crystal & space group & case & functional & result \\
\hline
KMnSe$_2$ & I-4m2, no. 119 & on the lattice of KMnTe2 & DFT-PBEsol & density of states within about 0.2 eV of the Fermi energy 0.496 states/eV per atom; average v$_F$ 2.905 10⁵ m/s; spin polarization near the Fermi level 100 %; maximum spin magnetic moment on a single atom 3.737 μ_B \\
Fe5Pt & Cmmm & - & DFT (LDA) & density of states within about 0.2 eV of the Fermi energy 0.955 states/eV per atom; spin polarization near the Fermi level -12.54 %; maximum spin magnetic moment on a single atom 2.548 μ_B \\
AsGeRh$_2$Y & I4mm, no. 107 & - & r2SCAN+SOC & density of states within about 0.2 eV of the Fermi energy 0.547 states/eV per atom \\
AgAl$_2$LaZn & I-4m2, no. 119 & - & DFT-PBEsol & density of states within about 0.2 eV of the Fermi energy 0.419 states/eV per atom; modulus of rigidity (Hill average) 39.14 GPa; VRH-averaged elastic modulus E 101.2 GPa; elastic tensor component C$_{11}$ 137.9 GPa; elastic tensor component C$_{12}$ 38.98 GPa; elastic tensor component C$_{13}$ 65.11 GPa \\